According to r2SCAN, Ta on Zr's site next to a vacancy of O in monoclinic ZrO2 (space group P21/c) (charge -3, on the O site with 3 Zr at 2.05 to 2.16 Å) has a Bader charge on a single Zr atom at 4.9 Å from the defect centre of 2.64 e.